We ran PBEsol on t-ZrO2 (P42/nmc) (coherent with the (011) plane of the polar phase at -2% biaxial strain, in its own most stable orientation) (remark: not checked against measurements) and found that its ε_∞ (mean) is 5.60.

When S at the Σ17 (410)[001] symmetric tilt grain boundary in fcc Cu (substituting for Cu, 1.26 solute atoms per nm²) is calculated with LAK + Landauer transport (remark: the same calculation in r2SCAN missed its lab check on pure metals' clean boundaries; may not be converged), the solute contribution to the specific grain boundary resistance is 0.16 fΩ m², the specific resistance is 0.294 fΩ m², the average electron reflection coefficient is 25.0 % and the G/A (Landauer) is 0.8500 ×10¹⁵ S/m².

When the reaction PH3(g) → PH2* + H* (dissociative adsorption) at the two atoms of one dimer (bare As and bare As) on clean GaAs(001)-c(4×4)β (the dimer is the middle one of its block, 1.28 nm² cell) is calculated with transition-state theory on HSE06-D3(BJ)//r²SCAN+rVV10 (remark: r2SCAN+rVV10 missed its lab check on barriers), the common logarithm of the barrier-crossing frequency per free site, in s⁻¹, from the gas at 1 Torr and 400 °C is -9.2, the common logarithm of the barrier-crossing frequency per free site, in s⁻¹, from the gas at 1 Torr and 550 °C is -7.0, the common logarithm of the barrier-crossing frequency per free site, in s⁻¹, from the gas at 1 Torr and 700 °C is -5.3, the log10 of the surface reaction rate constant in s⁻¹, starting from the adsorbed state, at 400 °C is -2.7, the log10 of the surface reaction rate constant in s⁻¹, starting from the adsorbed state, at 550 °C is 0.0 and the log10 of the surface reaction rate constant in s⁻¹, starting from the adsorbed state, at 700 °C is 1.8.

When Hf-for-S substitution in a freestanding 1T-phase HfS2 monolayer is calculated with dielectric-dependent range-separated hybrid r²SCAN (remark: such values missed their lab check), the (0/−1) charge transition level above the VBM is 2.53 eV, the (0/−1) charge transition level below the CBM is 0.52 eV and the (0/-1) transition level referenced to vacuum is -4.96 eV.

We ran r²SCAN+rVV10//rev-vdW-DF2 on Al(CH3)I2 adsorbed on Al/Sc-terminated Al3Sc(111) (remark: the same calculation in rev-vdW-DF2 missed its lab check on binding energies) and found that its harmonic Gibbs free energy of adsorption at 10 Pa and 200 °C is -0.91 eV, its harmonic Gibbs free energy of adsorption at 10 Pa and 300 °C is -0.64 eV and its harmonic Gibbs free energy of adsorption at 10 Pa and 400 °C is -0.38 eV.

When interstitial H in amorphous In-Ga-Zn-O with an In:Ga:Zn atomic ratio of 5:1:6 (mean of the samples) is calculated with HISS (remark: a learned potential made the glass; not checked against measurements), the conduction band minimum minus the (+1/-1) transition level from the lowest formation energy over sites in each charge state (only the hydride included for -1) is -0.67 eV.

We ran RPBE on rescaled rev-vdW-DF2 geometries on copper replacing one silicon atom in the topmost atomic plane of the nickel/silicon-terminated (010) surface of NiSi (indexed with b < a < c) (remark: the same calculation in rev-vdW-DF2 missed its lab check on pure metals) and found that its substitution energy of Cu for Si relative to bulk Cu and bulk Si is 0.75 eV and its segregation energy relative to the equivalent site 5.0 Å below the surface (negative if this site is favored) is -0.44 eV.

When the reaction TiI4 → TiI3* + I* (opening one of the surface's Si-Si bonds) on Si(100) (2×1) reconstructed surface with every dimer atom capped by one H (1.18 nm² supercell) is calculated with HSE06-D3(BJ)//r²SCAN+rVV10 (remark: r2SCAN+rVV10 missed its lab check on barriers), the barrier height measured from the adsorbed state is 1.22 eV and the saddle-point energy relative to the isolated reactants is 0.41 eV.

We ran transition-state theory on optB88-vdW//r²SCAN+rVV10 on tetrakis(ethylmethylamido)hafnium adsorbed on a full inhibitor layer of acetic acid (bound by AcOH + OH* → C2H3O2* + H2O; 6.7 per nm²), less one molecule per cell, on amorphous HfO2 with 6.7 OH/nm² (supercell area 1.19 nm², p_gas = 10 Pa) (remark: not checked against measurements; crowded by its periodic images; one patch of a glass that a learned potential made; with estimated vibrations) and found that its log10(equilibrium coverage) of the molecularly adsorbed species at 250 °C, as a fraction of sites and with reactions neglected is -9.1.

When an O atom (in HMgO; bonded to H and Mg) of the adsorbed product of the step O-Mg(C5H5)* + H2O → O-Mg(OH)* + CpH (earlier: MgCp2 binds at O-H and loses Cp as CpH) on hydroxylated (111)-oriented MgO slab with 13.1 bridged OH groups per nm² (adsorbed at an areal density of 1.09/nm²) is calculated with HSE06 ΔSCF on r²SCAN+rVV10 geometries (remark: not checked against measurements; the product may have lower forms), the oxygen 1s core-electron binding energy shift (ΔCEBE) from O bonded to 2 H in gaseous H2O is -6.37 eV.

We ran HSE06 on r²SCAN+rVV10 geometries on Pca2₁ HfO2 with 6.25% Ti on the cation sites ((001) thin film under 0% biaxial strain, one quasirandom Hf30Ti2O64 supercell) (remark: not checked against measurements) and found that its calculated bandgap (counting any defect levels) is 4.7 eV.

When perovskite SrTiO3 with 1 Sr replaced by Ba in a supercell of 4 formula units ((001) film at +1% biaxial strain, space group Pmm2) is calculated with HSE06 on r²SCAN+rVV10 geometries (remark: not checked against measurements; for one orientation of the dopants), the calculated bandgap is 3.6 eV.

When a slab model of the orthorhombic Pca21 Hf0.5Zr0.5O2 (100) surface (free-standing, 2 cation layers) (bulk P ∥ c, alternating Hf/Zr planes, unpassivated, faces labeled by P as cut) is calculated with r²SCAN+rVV10 (remark: not checked against measurements; the film left that phase as it relaxed, and what it became depends on the search; the k-mesh can miss a band edge), the ionization energy at the positive polar face is 7.58 eV, the ionization energy (IE) at the face with negative polarization charge is 7.58 eV, the electron affinity (positive polarization face) is 3.24 eV, the P− surface electron affinity is 3.25 eV and the calculated bandgap (counting any surface states) is 4.3 eV.

When HfCl4 adsorbed on bare TiC(100) (coverage 0.82 per nm², intact) is calculated with r²SCAN+rVV10, the sum of the net atomic Bader charges over the adsorbate is -0.47 e and the ΔWF on adsorption is 0.53 eV.

We ran r2SCAN on a Se vacancy adjacent to a P-on-Se substitution in 2H-WSe2 [P6_3/mmc, hexagonal] (2H polytype, at the measured lattice, charge 0, C3v symmetry, local vibrational mode: the highest of 2) and found that its harmonic wavenumber is 394 1/cm.

When the reaction O-H* + MoCl5 → O-MoCl4* + HCl at a full inhibitor layer of (dimethylamino)trimethylsilane (bound by SiMe3(NMe2) + H* → SiC3H9* + C2H7N; 2.7 per nm²), less one molecule per cell, on amorphous Al2O3 with 7.2 OH/nm² (1.11 nm² supercell) is calculated with optB88-vdW//r²SCAN+rVV10 (remark: not checked against measurements; one patch of a glass that a learned potential made; the slab has a lower form), the saddle-point energy relative to the isolated reactants is -1.51 eV, the barrier height measured from the adsorbed state is 0.04 eV, the ΔE_TS = E_TS(with inhibitor) − E_TS(without inhibitor), best site on each surface is -0.29 eV, the final-state energy with products adsorbed, relative to reactants at infinite separation is -2.08 eV and the ΔE_r for non-interacting reactants going to non-interacting products is -1.55 eV.